alpha-bismuth(III) oxide in P2_1/c, r²SCAN-relaxed geometry / r2SCAN0 / calculated electronic band gap: 4.34 eV; vs measured: band gap = 2.8 eV (α, monoclinic)